Calculated properties

With one-shot HSE06 on r2SCAN+rVV10 orbitals and geometries, we obtain for a free-standing (011) slab of monoclinic (P21/c) ZrO$_{2}$ with 8 cation layers (with 3 H2O taken up on each face per 38 Å² cell) (remark: not checked against measurements) an energy above the monoclinic bulk (space group P21/c), with H$_{2}$O referenced to the free molecule at 0 K of -40.6 meV per cation.
Calculations on a free-standing (111) film of 5 cation layers cut from non-polar orthorhombic (Pbcn) Hf0.5Zr0.5O2 (indexed on a 4.9 × 5.7 × 5.2 Å cell, Hf and Zr in alternate planes, with 2 H2O taken up on each face per 48 Å² cell) with r2SCAN on r2SCAN+rVV10 geometries (remark: not checked against measurements) yield an energy above the monoclinic bulk (space group P21/c), with H$_{2}$O referenced to the free molecule at 0 K of 178.7 meV per cation and a bulk energy difference ΔE, parent phase minus monoclinic (P21/c) phase of 107.4 meV per cation.
Calculations on a free-standing (100) film of 8 cation layers cut from tetragonal (P42/nmc) HfO2 (indexed on a 3.6 × 3.6 × 5.2 Å cell, with 2 H2O taken up on each face per 37 Å² cell) with LDA on r2SCAN+rVV10 geometries (remark: not checked against measurements) yield an energy above the monoclinic bulk (space group P21/c), with H$_{2}$O referenced to the free molecule at 0 K of 118.5 meV per cation and a bulk energy difference ΔE, parent phase minus monoclinic (P21/c) phase of 114.6 meV per cation.